When V2Ta (P-3m1) is calculated with r2SCAN, the theoretical density is 10.46 g/cm³, the ⟨d_NN⟩ is 2.650 Å, the lattice constant a is 4.340 Å, the unit cell dimension c is 2.753 Å and the average distance from the Ta site to its 8 nearest neighbors is 2.706 Å.
When Mg3ZnSeTe3 (Cm) (-0.75% biaxial strain in the (100) plane) is calculated with HSE06 (remark: without LO-TO splitting), the maximum zone-center phonon frequency (no LO-TO splitting) is 291 cm⁻¹.
When ScAlSe2O6F2 (Pm, No. 6) is calculated with HSE06+BSE, the binding energy of the lowest Q = 0 exciton is 1.288 eV, the lowest bright exciton energy is 3.986 eV and the BSE refractive index at 589 nm is 1.895.
When MgZnCd2S3Se (Cm, No. 8) is calculated with r2SCAN, the static dielectric constant κ is 8.
We ran BEEF-vdW on γ-titanium aluminide (P4/mmm, No. 123) (remark: without LO-TO splitting) and found that its maximum zone-center phonon frequency (no LO-TO splitting) is 311 cm⁻¹.
When HgSbO2F (P21/m, No. 11) (same cell size and shape as CdSbO2F) is calculated with rVV10, the minimum optical phonon frequency ω_min at the Γ point (imaginary modes negative) is 48.72 cm⁻¹.
When rhombohedral BiAlO3 is calculated with PBEsol, the B_0 is 141 GPa.
We ran r2SCAN on cobalt nitride (Co8N) (Fm-3m, No. 225) (same cell size and shape as Mn8N) and found that its ⟨d_NN⟩ is 2.174 Å and its average distance from the Co site to its first coordination shell is 2.594 Å.
We ran PBEsol on AlB3N3P (R3m, No. 160) and found that its atomic volume is 8 A^3/atom.
When Ga2B2AsBi3 (C2) is calculated with AM05 (remark: doubtful: it includes the strain energy of another functional's geometry), the formation enthalpy is 0.4 eV atom⁻¹.
We ran SCAN on yttrium scandium indium nitride (Y2ScInN4) (P4mm, No. 99) (-2% isotropic strain within the (001) plane) and found that its total energy per atom referenced to zero strain is 13.82 meV/atom and its mean in-plane normal stress in the tension-positive convention is -6.881 GPa.
We ran SCAN+rVV10 on cesium potassium gold chloride (CsK3AuCl3) (Pm-3m, No. 221) (-1.5% isotropic strain within the (111) plane) and found that its total energy per atom referenced to zero strain is 1.072 meV/atom and its mean in-plane normal stress in the tension-positive convention is -0.292 GPa.